## Y<sub>3</sub>Rh<sub>2</sub>Sn, film, in (101) orientation,, about 10 Å thick, orientation given in the ordered crystal's axes, with platinum in place of the outermost rhodium
mBEEF results
work function: 3.75 eV